Simulation summary

r2SCAN ΔSCF on HSE06 geometries run on non-crystalline HfO2 layer over a non-crystalline InGa3Zn2O8 underlayer, Ga atom (bonded to 5 O at 1.89 to 2.03 Å; 0.2 Å into the amorphous InGa3Zn2O8 from the interface) in a stack (remark: atoms' shifts narrowly missed their lab check; one small model of the interface) finished: core-level Ga 2p binding-energy shift (relative to the mean line inside the amorphous InGa3Zn2O8) = -0.05 eV
RPBE on r2SCAN geometries run on TiN (space group Fm-3m), shear displacement of 1/2[1-10] across the (111) slip plane (remark: not checked against measurements) finished: unstable stacking fault energy (relaxed only along the normal) = 2060 mJ/m²
transition-state theory on RPBE with PBEsol's prefactor run on single Cu adatom at a type-A step edge (square microfacet) of Ru(0001) (remark: the same calculation in r2SCAN+rVV10 missed its lab check on barriers) finished: rate per path of hopping along the step's foot (25 °C) = 190000 s⁻¹, rate per path of hopping along the step's foot (100 °C) = 6e+06 s⁻¹, rate per path of hopping along the step's foot (250 °C) = 3.1e+08 s⁻¹, rate per path of hopping along the step's foot (400 °C) = 2.7e+09 s⁻¹
HSE06 on r2SCAN geometries run on amorphous In-Ga-Zn oxide (In:Ga:Zn = 3:1:1), O atom (bonded to 3 In and 1 Zn; 3.67 Å from the defect) at an O vacancy holding one H (charge +1; as H on metal; the missing O was bonded to 2 In and 2 Zn; nearest metals Zn at 2.0 Å, In at 2.1 Å, In at 2.4 Å, Zn at 2.6 Å and Zn at 3.1 Å) (remark: such values missed their lab check; a learned potential made the glass) finished: quadrupole coupling C_Q of ¹⁷O = -1.99 MHz
transition-state theory on HSE06-D3(BJ)//r2SCAN+rVV10 run on α-quartz SiO2(0001) with 9.7 geminal silanols per nm², etch step (*O)2Si(OH)2 + COF2(g) → (*O)2SiF(OH) + COF(OH)(g) (COF2 replacing OH), 1.44 nm² cell (remark: r2SCAN+rVV10 missed its lab check on barriers) finished: log10 of the rate of crossing the barrier in s⁻¹ (from the gas at 1 Torr, per free site, 25 °C) = -15.6, log10 of the rate of crossing the barrier in s⁻¹ (from the gas at 1 Torr, per free site, 250 °C) = -8.9, log10 of the rate of crossing the barrier in s⁻¹ (from the gas at 1 Torr, per free site, 600 °C) = -5.2, log10 of the rate constant of crossing the barrier in s⁻¹ (from the adsorbed state, 25 °C) = -8.4, log10 of the rate constant of crossing the barrier in s⁻¹ (from the adsorbed state, 250 °C) = -0.4
r2SCAN ΔSCF on HSE06 geometries run on AlAs grown pseudomorphically on GaAs(001), mean line of the regular Al atoms inside the AlAs in a stack (remark: one small model of the interface) finished: core-level Al 2p binding energy (from the valence band maximum of GaAs, calibrated to one measured line) = 73.50 eV
LAK on r2SCAN geometries run on amorphous InGaZnO4 with a low mass density of 5.24 g cm⁻³, O atom (bonded to 2 In, 1 Ga and 1 Zn; 2.93 Å from the defect) at an O vacancy holding two H (charge +2; as one H on metal and a hydroxyl; the missing O was bonded to 2 Ga and 1 Zn; nearest metals Ga at 1.9 Å, Ga at 1.9 Å, Zn at 2.6 Å, In at 3.6 Å and Ga at 3.8 Å) (remark: such values missed their lab check; a learned potential made the glass) finished: quadrupole coupling C_Q of ¹⁷O = 2.76 MHz
ωB97X-D3(BJ) run on gaseous SiH2(CF3)⁺, singlet, rearranged, cation of: dihydrido(trifluoromethyl)silicon finished: zero-point energy = 0.851 eV, lowest harmonic wavenumber = 37 cm-1, highest harmonic wavenumber = 2370 cm-1